DFT results

gaseous ZrCpBr3 (name: tribromo(cyclopentadienyl)zirconium) was studied in ωB97M-V without VV10//ωB97X-D3(BJ) (remark: not checked against measurements), where its mean static electronic polarizability ⟨α⟩ equals 23.1 Å³. Within ωB97M-V without VV10//ωB97X-D3(BJ), gaseous Li(Me-amd) (name: (N,N'-dimethylacetamidinato)lithium) (remark: not checked against measurements) is found to have a mean static electronic polarizability ⟨α⟩ of 11.8 Å³. gaseous TaCl3(NH2) (name: amidotrichlorotantalum) was studied in ωB97M-V without VV10//ωB97X-D3(BJ) (remark: not checked against measurements), where its mean static electronic polarizability ⟨α⟩ equals 14.1 Å³. gaseous In(AsH3) (name: (arsine)indium) was studied in ωB97M-V without VV10//ωB97X-D3(BJ) (remark: not checked against measurements), where its mean static electronic polarizability ⟨α⟩ equals 17.0 Å³. Within ωB97M-V without VV10//ωB97X-D3(BJ), gaseous HfH(NMe2)3 (name: tris(dimethylamido)hydridohafnium) (remark: not checked against measurements) is found to have a mean static electronic polarizability ⟨α⟩ of 22.4 Å³. gaseous BCl3(NCMe) (name: (acetonitrile)trichloroboron) was studied in ωB97M-V without VV10//ωB97X-D3(BJ) (remark: not checked against measurements), where its mean static electronic polarizability ⟨α⟩ equals 13.3 Å³. Within ωB97M-V without VV10//ωB97X-D3(BJ), gaseous InH2Et (name: ethyldihydridoindium) (remark: not checked against measurements) is found to have a mean static electronic polarizability ⟨α⟩ of 9.76 Å³. gaseous RuI2(CO)4 (name: tetracarbonyldiiodoruthenium) was studied in ωB97M-V without VV10//ωB97X-D3(BJ) (remark: not checked against measurements), where its mean static electronic polarizability ⟨α⟩ equals 24.4 Å³. Within ωB97M-V without VV10//ωB97X-D3(BJ), gaseous ZrCp2Cl (name: chlorobis(cyclopentadienyl)zirconium) (remark: not checked against measurements) is found to have a mean static electronic polarizability ⟨α⟩ of 22.9 Å³. Within ωB97M-V without VV10//ωB97X-D3(BJ), gaseous Si(OH)3 (name: trihydroxosilicon) (remark: not checked against measurements) is found to have a mean static electronic polarizability ⟨α⟩ of 6.53 Å³. Within ωB97M-V without VV10//ωB97X-D3(BJ), gaseous InMe2(SMe) (name: (methanethiolato)dimethylindium) (remark: not checked against measurements) is found to have a mean static electronic polarizability ⟨α⟩ of 14.9 Å³. Within ωB97M-V without VV10//ωB97X-D3(BJ), gaseous GeMe2(NH2)2 (name: diaminodimethylgermane) (remark: not checked against measurements) is found to have a mean static electronic polarizability ⟨α⟩ of 11.1 Å³. Within ωB97M-V without VV10//ωB97X-D3(BJ), gaseous SbH2F (name: fluorodihydridoantimony) (remark: not checked against measurements) is found to have a mean static electronic polarizability ⟨α⟩ of 6.30 Å³. gaseous InH(OiPr) (name: hydrido(isopropoxo)indium) was studied in ωB97M-V without VV10//ωB97X-D3(BJ) (remark: not checked against measurements), where its mean static electronic polarizability ⟨α⟩ equals 13.1 Å³. gaseous Mg(OEt) (name: ethoxomagnesium) was studied in ωB97M-V without VV10//ωB97X-D3(BJ) (remark: not checked against measurements), where its mean static electronic polarizability ⟨α⟩ equals 11.9 Å³. gaseous Si(iPr)3 (name: triisopropylsilicon) was studied in ωB97M-V without VV10//ωB97X-D3(BJ) (remark: not checked against measurements), where its mean static electronic polarizability ⟨α⟩ equals 21.5 Å³.